DFT results

We ran PBE on an ultrathin sheet of InAlSTe2 (remark: doubtful) and found that its work function is 5.43 eV.
When the neutral silicon vacancy in FeB-type LaSi (32-atom cell, Si-rich growth conditions) is calculated with r2SCAN, the defect formation energy is 2.24 eV.
When an ultrathin sheet of PtS2 (space group P-3m1) (thickness of 2 layers) is calculated with PBE+D3(BJ), the hole mass (harmonic mean over directions) is 0.485 m_e.
When the (100) surface of Zr5C2N3 (space group C2/m) (7.3 Å film) is calculated with PET-MAD-S 1.6 (machine-learned potential), the surface energy is 2.09 J/m².
We ran WC on the neutral silicon vacancy (site 2 of 2) in SnSi2Ge3 (space group P3m1) (24-site supercell) and found that its density of states within about 0.4 eV of the Fermi level is 0.230 states/eV per atom.
When a neutral F interstitial in layered LiCoO2 (space group R-3m) (28-atom cell, from the pure elements) is calculated with r2SCAN (remark: doubtful), the defect formation energy is 1.84 eV.
We ran PBEsol on ordered Ta0.5Nb0.5Al3 (space group C2/m) and found that its density of states within about 0.4 eV of the Fermi level is 0.166 states/eV per atom.
When a (11-20)-oriented slab of ordered InP0.5As0.5 (approx. thickness: 10 Å, orientation: {110} (parent cubic basis), substitution: Sb for outermost In) is calculated with PBE, the work function is 4.63 eV.
When LiY3S3Se2 (space group P-62m) is calculated with LDA, the mean electron mass is 0.52 electron masses.
We ran SCAN on the (10-10) surface plane of InAlS3 (space group R-3) (7.3-Å-thick slab) and found that its ionization potential is 6.68 eV.
When TiMoN (space group I41md) is calculated with MACE-MPA-0 (machine-learned potential) (remark: without LO-TO splitting), the top optical phonon is 527 cm⁻¹.
When a germanium-for-gallium substitution in CuGaS2 (space group R-3m) (on 1 of 7 sublattice sites) is calculated with vdW-DF (remark: doubtful: it includes the strain energy of another functional's geometry), the substitution energy is 0.54 eV.
When ordered Sn0.5Si0.25Ge0.25Se2 (space group P-1) is calculated with PBEsol, the volume is 24.4 Å³ per atom.
We ran PBEsol on an ultrathin sheet of In6TeSe3S2 and found that its lattice constant a is 6.913 Å, its mean distance to the nearest neighbour is 2.608 Å, its height between the outermost atoms is 5.531 Å and its mean distance from In to its 4 nearest neighbours is 2.668 Å.
We ran MACE-MPA-0 (machine-learned potential) on a titanium-for-yttrium substitution in NaYF4 (space group R-3m) (on 1 of 4 sublattice sites) and found that its substitution energy is 3.40 eV.
We ran rVV10 on a (10-10) film of InSb (about 12 Å thick, with P for the outermost Sb) and found that its ionization potential is 4.99 eV.
We ran PBEsol on the (100) surface plane of ferroelectric orthorhombic ZrO2 (7.9-Å-thick slab) (remark: doubtful: the cells may differ in a second way, such as a distortion that only some of them made, so their differences needn't come from the stated change) and found that its mean distance to the nearest neighbour is 2.013 Å and its shortest distance between two atoms is 2.007 Å.
When the neutral bromine vacancy (site 3 of 3) in SbOBr3 (space group C2/m) (30-site supercell) is calculated with rVV10, the mean outward shift of the defect site's first shell of neighbours is -0.496 Å and the largest shift of a host atom is 1.421 Å.
We ran PBE on Pb substituting for Al (site 3 of 5) in WMoAl10 (space group P312) (1 in 30) and found that its density of states within about 0.4 eV of the Fermi level is 0.200 states/eV per atom.
We ran RPBE+D3 on the (110) surface plane of Ag (space group Fm-3m) (11.7-Å-thick slab) and found that its density of states within about 0.2 eV of the Fermi level is 0.332 states/eV per atom.
When Sr2SeS (space group P4/mmm) is calculated with MACE-MPA-0+D3(BJ) (machine-learned potential), the volume is 28.5 Å³ per atom.
When a lead-for-titanium substitution (next to 2 C and 4 N) in Ti2CN (space group Pmmn) (6.25% Pb doping) is calculated with PBE, the density of states within about 0.4 eV of the Fermi level is 0.318 states/eV per atom.
When the (100) surface of BaCO3 (space group C2/m) (6.7 Å film) is calculated with PBE, the calculated smallest direct gap is 3.859 eV.
When the (11-20) surface plane of SrMg2N2 (space group P-3m1) (7.3-Å-thick slab) is calculated with PBE, the ionization potential is 3.36 eV.